Simulation summary

* alpha-silicon nitride, substitutional B on the Si site (B(Si)), on the 6c site with 4 N neighbours at a mean 1.73 Å: r2SCAN with HSE06 band edges + a polaron self-interaction correction (remark: this method missed its lab check on levels) E_ZPL (electron capture, initial charge 0) 4.86 eV, dFC (electron capture, initial charge state 0) 0.77 eV, mean phonon energy of the q → q − 1 electron-capture transition with q = 0 94 meV, lower bound on the HR factor for electron capture at charge 0 8.1, classical electron capture barrier ΔEb (initial charge 0) 5.45 eV, PL FWHM (300 K, electron capture, initial charge 0) 0.65 eV